Computed values

Task: estimate the SevenNet-0 (machine-learned potential) result for CsCl-type RhIn [Pm-3m] (-1% biaxial strain in the (001) plane).
Answer: lowest optical phonon at the zone centre (negative if imaginary) 148.7 cm⁻¹

Task: estimate the DFT (r2SCAN) result for In4P3Sb [Pmm2].
Answer: lowest optical phonon at the zone centre (negative if imaginary) 45.14 cm⁻¹

Task: estimate the DFT (PBEsol) result for tetragonal Ga4Ta4Sc3Hf [I4mm] (uniaxial strain ε = -3% along [100]).
Answer: lowest optical phonon at the zone centre (negative if imaginary) 41.01 cm⁻¹

Task: estimate the DFT (PBEsol) result for hexagonal CuLuSi [P63mc].
Answer: lowest optical phonon at the zone centre (negative if imaginary) 108.4 cm⁻¹

Task: estimate the DFT (r2SCAN) result for monoclinic Cs2CN2 [C2/m].
Answer: lowest optical phonon at the zone centre (negative if imaginary) 41.88 cm⁻¹

Task: estimate the rVV10 result for orthorhombic Mo2PtNbSe8 [Pmm2].
Answer: lowest optical phonon at the zone centre (negative if imaginary) 20.91 cm⁻¹

Q: What does DFT (r2SCAN) give for tetragonal CuBa2TeO6 [I4/mmm]?
A: The lowest optical phonon at the zone centre (negative if imaginary) is 38.95 cm⁻¹.

Q: What does DFT (PBEsol) give for rhombohedral ZnNiRhLa [R3m]?
A: The lowest optical phonon at the zone centre (negative if imaginary) is 71.61 cm⁻¹, the resistivity from phonons at 300 K (in the basal plane) is 26.88 μΩ cm, the resistivity from phonons at 300 K (along c) is 60.95 μΩ cm, the electron-phonon coupling constant λ is 0.520 and the electrons' mean free path at 300 K is 4.131 nm.

Task: estimate the DFT (PBEsol) result for monoclinic GaAgZnTe3 [Cm].
Answer: lowest optical phonon at the zone centre (negative if imaginary) 32.31 cm⁻¹, mean lattice thermal conductivity at 300 K 3.992 W/(m K) and mean lattice thermal conductivity at 300 K with a single isotope of each element 4.035 W/(m K)

Q: What does DFT (r2SCAN) give for TiSi3C4 [P-4m2] (at 4 GPa)?
A: The lowest optical phonon at the zone centre (negative if imaginary) is 186.2 cm⁻¹, the mean lattice thermal conductivity at 300 K is 139.4 W/(m K), the lattice thermal conductivity across the c axis at 300 K is 175.1 W/(m K), the lattice thermal conductivity along the c axis at 300 K is 68.00 W/(m K) and the mean lattice thermal conductivity at 300 K with a single isotope of each element is 157.8 W/(m K).

Q: What does DFT (PBEsol) give for cubic CuAu3 [Pm-3m] ((110) plane strained biaxially by +2%)?
A: The lowest optical phonon at the zone centre (negative if imaginary) is 75.11 cm⁻¹.

Q: What does DFT (r2SCAN) give for tetragonal Mo2SrSi2C [P4/mmm]?
A: The lowest optical phonon at the zone centre (negative if imaginary) is 139.0 cm⁻¹.